Computed values

KRbCl2F2 (space group Cmcm, No. 63) by HSE03 (remark: doubtful) -> hole mass (harmonic mean over directions) 3.419 m_e